Calculated properties

At the r2SCAN level, Ca₂Pb₃As₃O₁₂Br (space group P6₃/m) shows an average high-frequency dielectric constant of 3.997, a directionally averaged long-wavelength refractive index of 1.999 and an optical anisotropy Δn (n_e − n_o) of 0.030.
At the PBEsol level, Co₄NiCu (space group P3m1) shows an elastic stiffness c13 of 123.5 GPa, an elastic stiffness c33 of 404.9 GPa, an elastic stiffness c44 of 82.43 GPa, a maximum spin magnetic moment on a single atom of 1.669 μ_B, a Poisson's ratio from the Hill-averaged bulk and shear moduli of 0.310 and a longitudinal sound velocity v_l (polycrystalline) of 6.140 km s⁻¹.
According to PBEsol, Zn₂CdHgTe₃Se (space group Cm) has a CBM effective mass of 0.04 m_0.
According to PBEsol, TaNb₂Mo₃ (space group Pmma) has a Debye temperature derived from elastic moduli of 358.4 K.
According to r²SCAN+SOC, the neutral point defect Pt_W (next to 4 Pt, 4 Ru and 4 W) in W₃Ru₃Pt₂ (space group Pmmm) (supercell of 32 atoms) has an electronic density of states near the Fermi level (within about 0.4 eV) of 0.599 states/eV per atom.
According to r²SCAN+SOC, Mo₂Al₂B₇C (space group P1) (pair in the middle configuration) has an electronic density of states near the Fermi level (within about 0.4 eV) of 0.249 states/eV per atom.
At the rev-vdW-DF2 level, a (110)-oriented LaSc₅Al₄ surface (space group P4/mmm) (9.5 Å thin film) shows an electronic density of states near the Fermi level (within about 0.2 eV) of 0.913 states/eV per atom.
According to HISS, a (11-20)-oriented Hf₄Sb₂AsP surface (space group P-3m1) (9.5 Å thin film) has an electronic density of states near the Fermi level (within about 0.2 eV) of 0.236 states/eV per atom.